Crystal & Case & Functional & Remark & EA (Arrhenius) for volatile product desorption at 250 °C [eV] & log10 of the desorption rate constant of the gaseous product in s⁻¹ at 250 °C \\
\hline
amorphous HfO₂ with 6.7×10¹⁴ OH/cm² & reaction FC6H4NH2* → FC6H4NH2 at a full inhibitor layer of FC6H4NH2 (bound by FC6H4NH2 + OH* → C6H5NF* + H2O; 3.3 per nm²), A = 1.19 nm² per cell & transition-state theory on rev-vdW-DF2//r2SCAN+rVV10 & r2SCAN+rVV10 missed its lab check on layers' densities and losses; one patch of a glass that a learned potential made & 1.00 & 8.4 \\
model SiOCH: methylated a-SiO₂, 2.8 Si-CH₃ nm⁻², 1.4 OH nm⁻² & reaction O-H* + Cu(dmap)2 → O-Cu(dmap)* + Hdmap (Cu(dmap)2 = bis(1-dimethylamino-2-propoxo)copper), surface cell area 1.45 nm², p = 10 Pa & transition-state theory on ωB97M-V//r2SCAN+rVV10 & not checked against measurements; one patch of a glass that a learned potential made; the slab may have a lower form & 1.10 & 8.7 \\